Computed values

* Y4GaN3 in P63/mmc, neutral Y vacancy (6-fold site), 48-atom cell: r2SCAN+D3(BJ) (remark: doubtful) DOS within ~0.4 eV of EF 0.243 states/eV per atom
* Pb3CdSn2S6 in P-1, neutral S vacancy (next to 4 Pb and 2 Sn), 36-atom cell, from the pure elements: DFT-HSE06 (remark: doubtful: it includes the strain energy of another functional's geometry) E_form 1.83 eV
* In5GaAs3Sb3 in Cm, neutral antisite arsenic on the indium sublattice (AsIn) (site 2 of 5), 36-atom supercell: DFT-PBEsol mean outward relaxation of the nearest neighbours around the defect -0.032 Å, largest displacement of a host atom 0.075 Å
* zirconium trisulfide in P21/m, sulfur-site carbon (CS) (site 1 of 3), 1 of 24 replaced: GFN1-xTB (tight binding) (remark: doubtful: it relaxed to a cell whose proportions differ from the given one's by over 8%) computed max. energy gap near EF 0.724 eV, computed HOMO-LUMO gap 0.724 eV [experimental value: undoped ZrS3 (monoclinic, P21/m): optical gap 2.17 eV (single crystal, optical transmission)]
* CuIn2AsS2 in I-4m2, (100) surface, 8.1 Å film: DFT-HSE06 computed energy gap 0.72 eV
* Cr4InGeC2 in P-6m2, neutral interstitial indium (In(i)), 32-atom supercell: rMS-RPBEl (remark: doubtful) DOS within ~0.4 eV of EF 0.625 states/eV per atom, spin polarization P close to the Fermi level 16.50 %, net magnetic moment of the simulation cell (spin only) 14.2 Bohr magnetons, largest local spin magnetic moment μ_spin 2.001 Bohr magnetons
* FeMnCo2Ni8 in P-31m: DFT-PBEsol longitudinal wave speed cL in a polycrystal 6.196 km/s, polycrystalline transverse sound velocity 3.344 km/s, elastic Debye temperature θD 506.3 K
* In2Al2PAs3 in Cmm2: DFT (LDA) conduction-band effective mass 0.08 m_0